Computed values

* bare (0001) face of ruthenium, RuO4 adsorbed on a full inhibitor layer of benzenethiol (bound by PhSH → C6H5* + S* + ½ H2; 1.9 per nm²), supercell area of 1.57 nm²: r2SCAN+rVV10 (remark: the inhibitors move aside, over an unknown barrier) shortest distance from the molecule's O to the surface's Ru 2.07 Å, height of the precursor's Ru above the undisturbed layer's top heavy atom 0.4 Å, net Bader charge of the adsorbed molecule -1.96 e
* the reaction RhO* → Rh* + O* on Rh(111): harmonic transition-state theory on rev-vdW-DF2 (remark: this method missed its lab check on barriers) log10 of the forward rate constant in s⁻¹ (200 °C) 11.6, log10 of the forward rate constant in s⁻¹ (300 °C) 11.8, log10 of the forward rate constant in s⁻¹ (400 °C) 12.0, log10 of the backward rate constant in s⁻¹ (300 °C, per site at unit coverages) 9.5
* amorphous In-Ga-Zn oxide (In:Ga:Zn = 3:1:2), 96 O atoms, defect-free, quenched sample 5: r2SCAN meta-GGA (remark: not checked against measurements; a learned potential made the glass) standard deviation over atoms of the initial-state O 1s shift 0.31 eV, lowest initial-state O 1s binding-energy shift (relative to their mean) -0.71 eV, highest initial-state O 1s binding-energy shift (relative to their mean) 0.76 eV
* hydroxylated monoclinic-phase ZrO₂ (1̄11), bridging OH site density 4.5 per nm², reaction O-H* + Zr(NMe2)4 → O-Zr(NMe2)3* + HNMe2 (first ligand exchange), surface supercell of 1.33 nm²: r2SCAN+rVV10 (remark: not checked against measurements) adsorption energy before reaction (negative if bound) -3.07 eV, reaction energy (from the separated reactants to the separated products) -2.62 eV, reaction energy (from the separated reactants to the separated products, at the best site found) -3.22 eV, reaction energy (from the separated reactants to the adsorbed products, before desorption) -3.35 eV, desorption energy of the gaseous product 0.73 eV
* the gas-phase dissociative ionization e⁻ + EtCHO → CH3CH2CO + H⁺ + 2 e⁻, parent molecule: propanal: B2GP-PLYP-D3(BJ)//ωB97X-D3(BJ) (remark: this method's mean absolute error is over its lab check's limit) thermochemical threshold energy at 0 K 17.26 eV
* W [Im-3m], interstitial He, in the lowest form on its migration path: r2SCAN meta-GGA (remark: the same calculation in PBEsol missed its lab check) lowest principal value of the elastic dipole (positive if it expands the crystal) 10.7 eV, middle principal value of the elastic dipole (positive if it expands the crystal) 10.8 eV, highest principal value of the elastic dipole (positive if it expands the crystal) 10.8 eV
* 4H-SiC, Be-on-C substitution (BeC), ground-state configuration in each charge state: HSE06 hybrid DFT (remark: not checked against measurements) relaxation volume (charge -1, Fermi level at the valence band top) 9.8 Å³, relaxation volume (charge -1, Fermi level at the conduction band bottom) 9.4 Å³, slope of the formation energy with tensile biaxial strain in the (001) plane (charge -1, Fermi level at the valence band top) -173 meV/%, slope of the formation energy with tensile strain under uniaxial stress along [100] (charge -1, Fermi level at the valence band top, minimum over orientations) -101 meV/%, slope of the formation energy with tensile strain under uniaxial stress along [100] (charge -1, Fermi level at the valence band top, maximum over orientations) -3 meV/%
* bare TiN(100), C atom (bonded to 2 N, and to Ti of the surface) of intact adsorbed 1,3-dimethylimidazol-2-ylidene, coverage 0.86 per nm²: r2SCAN ΔSCF on r2SCAN+rVV10 geometries (remark: not checked against measurements) initial-state part of the C 1s shift (relative to C bonded to 2 N in gaseous IMe, after adding the adsorbate-free surface's work function) 1.69 eV
* Ge(100)-(2×1):H with one H bonded to each Ge of every dimer, band of the C-H stretch of CH2 bonded to C and N (mixed with the symmetric C-H stretch of CH3 bonded to N; antisymmetric C-H stretch of CH2 bonded to C and N; the lower in wavenumber of 2 such; one mode per cell) at the reacting site after the step Ge-H* + Hf(NEtMe)4 → Ge-Hf(NEtMe)3* + HNEtMe, simulation cell of 1.3 nm²: DFT (PBEsol) (remark: not checked against measurements; the product may have lower forms; rough, from few k-points) infrared intensity (per cell, summed over both in-plane directions) 54 km/mol
* clean CoSi₂(111) with the surface stacking sequence Si/Co/Si, F atom (bonded to Ti; F-Ti 1.76 Å) of intact adsorbed TiF4, 0.91 nm⁻² coverage: RPBE ΔSCF on r2SCAN+rVV10 geometries (remark: not checked against measurements) core-level F 1s binding-energy shift (relative to F bonded to Ti in gaseous TiF4, after adding the adsorbate-free surface's work function) -3.08 eV
* CH₄ adsorbed on the hydroxylated (101̄0) surface of wurtzite ZnO carrying 3.0 terminal OH, 3.0 bridging OH and 3.0 H₂O per nm², adsorbed without dissociation, 0.75/nm²: r2SCAN+rVV10 deformation energy of the surface 0.00 eV, deformation energy of the adsorbate 0.00 eV, interaction energy of the deformed adsorbate and surface -0.22 eV, nonlocal dispersion term of the adsorption energy -0.12 eV, zero-point energy change on adsorption 0.03 eV, highest harmonic wavenumber of the adsorbate 3137 cm-1
* gas-phase dissociative electron attachment e⁻ + Co(OMe)2 → Co(OMe)⁻ + OCH3: CCSD(T)//ωB97X-D3(BJ) (remark: not checked against measurements) thermochemical threshold energy at 0 K 2.85 eV